Formula, Space group, System, Method, Remark, Result
clean Rh(111), -, "band of the antisymmetric Rh-N stretch of N bonded to two C and two Rh (mixed with the skeletal bend at N bonded to two C and two Rh; one mode per cell) at the reacting site before the step NMe2* + H* → HNMe2 (earlier: HNMe2 dissociates at a bond to H), 1.0 nm² supercell", r2SCAN+rVV10, such values missed their lab check in r2SCAN+rVV10, "band position (harmonic approximation) 446 cm-1; harmonic freq. (deuterated, H → D) 403 cm-1"
Ni3Si, Pm-3m, Hf on Si's site, RPBE on r2SCAN geometries, not checked against measurements, "Hf impurity formation energy, referenced to bulk Hf and bulk Si 0.40 eV"
"diamond(100)-(2×1), with one H on each dimer atom, after replacing 11.9 H per nm² by Br", -, surface unit cell of 1.01 nm², r2SCAN+rVV10, "a rebuilt layer, which a real surface needn't reach; from a provisional projection", "mean ICOHP per Br-C bond, added Br with 1 C neighbors -7.10 eV; mean ICOBI per Br–C bond, added Br with 1 C neighbours 0.98"
β-Si3N4, P63/m, "Fe on Si's site, charge -1, 5 unpaired electrons", HSE06 (partly with r2SCAN force constants) + T-matrix, not checked against measurements; the defect's scattering is probably a little low; a charged defect's resonance can depend on the cell's size; leaves out scattering by the defect's spin or reorientation; this method makes the pure crystal's conductivity far too high, "ν_res, lowest resonant scattering frequency of phonons, sharp or broad, from phase shifts 5.3 THz"
"bare Ge(100), with buckled dimers (p(2×2))", -, "band of the antisymmetric deformation of CH3 bonded to N (mixed with the umbrella of CH3 bonded to N; 16 modes per cell) at the reacting site after the step Hf(NMe2)4 → Hf(NMe2)3* + NMe2*, 1.3 nm² cell", r2SCAN+rVV10, the product may have lower forms, min. harmonic freq. in the band 1430 cm-1; highest harmonic frequency in the band 1502 cm-1; harmonic frequency (E ⊥ surface) 1478 cm-1; harmonic wavenumber for an electric field parallel to the surface 1457 cm-1
Q³ α-cristobalite SiO2(101) surface (4.9 SiOH nm⁻²), -, "band of the Zn-O stretch of OH bonded to Zn (mixed with the Zn-O stretch of O bonded to Si and Zn; motion of the slab's own bonds; one mode per cell) at the reacting site before the step Zn-O-H* + Hf(NMe2)4 → Zn-O-Hf(NMe2)3* + HNMe2 (earlier: ZnMe2 binds at O-H and loses Me as CH4, then H2O replaces the grafted group's Me with OH, releasing CH4), 1.6 nm² supercell", rev-vdW-DF2, "not checked against measurements; less sure, as it couples to atoms that were held", IR intensity per cell with the field normal to the surface 3.6 km/mol
cubic NiAl (nickel monoaluminide), Pm-3m, "randomly placed Cu atoms on Ni sites, 50% of Ni sites, equivalent to 25.0 per 100 total lattice sites", PBEsol, -, typical dNN(Cu–Cu) 2.88 Å; typical separation of Cu from its nearest Ni neighbour 2.87 Å; typical separation of Cu from its nearest Al neighbour 2.51 Å; typical dNN(Ni–Ni) 2.90 Å; typical separation of Ni from its nearest Al neighbour 2.47 Å; typical dNN(Al–Al) 2.83 Å
baddeleyite (zirconium oxide), -, "vacancy–calcium complex (VO–CaZr), charge -1, spin 1/2, on the O site with 3 Zr at a mean 2.09 Å, about C1 symmetry, nucleus: Zr with 7 O at 2.06 to 2.27 Å, 3.4 Å from the atom with the most spin", DD-PBE0 on HSE06 geometries, -, atomic spin population (Voronoi partitioning) 0.007 electrons
MgO, Fm-3m, "Al on Mg's site next to B on Mg's site, charge +1, spin 1/2, about Cs symmetry, nucleus: O with 1 B at 1.53 Å and 5 Mg at 2.09 to 2.39 Å, 1.53 Å from the atom with the most spin, mean of 2 alike", r2SCAN on HSE06 geometries, -, e²qQ/h for ¹⁷O -4.21 MHz; atomic spin population (Voronoi partitioning) 0.043 electrons
amorphous oxide with a metal composition of In:Ga:Zn = 4:1:1, -, "In atom (bonded to 6 O at 2.06 to 2.26 Å), non-defective cell, melt-quench realization 5", r2SCAN with semicore states, "such values missed their lab check, which had only other elements; a learned potential made the glass", nuclear quadrupole interaction constant C_Q(¹¹⁵In) 226 MHz
a-Ta2O5 (4.7 OH/nm²), -, "surface O atom (bonded to 2 Ta, and to Si of the adsorbate; 1.8 Å below the adsorbate-free surface's top heavy atom) beside reacted SiMe3Cl (split into C3H9Si (on O) and Cl (with no bond to the surface)), coverage = 0.79/nm2", HSE06 ΔSCF on r2SCAN+rVV10 geometries, "its lab check passed, but had no case like this; one small patch, and a learned potential made the glass; the surface is metastable, as it has a lower form; other products may be lower", "O 1s core-level binding energy (CLBE, from the surface's pre-adsorption vacuum level, aligned to one measured peak) 535.74 eV; O 1s binding energy shift relative to the substrate peak 0.43 eV"
CaMgSi2O6 in the amorphous state, -, "reaction Si-O + HF → Si-F + H-O of one molecule with one Si-O bond, attack on Si bonded to 4 O, cleaving one typical 1.65 Å bond to O that bridges 2 Si at 121°", rev-vdW-DF2 on r2SCAN+rVV10 geometries, "barely checked against measurements; a learned potential made the glass; other bonds change too; probably about 0.2 eV too low, to judge by coupled cluster on molecules; the search is unsure in glasses with a metal; includes the molecule's move from another atom, where it may react more easily", E_act with respect to the molecule's most favorable state next to the bond 1.77 eV